Calculated properties

* As2 Cs5 Pd1 [P6$_3$/mmc]: r2SCAN+rVV10 mean Bader charge on cesium atoms 0.66 e, mean Bader charge on palladium atoms -0.62 e, mean Bader charge on arsenic atoms -1.33 e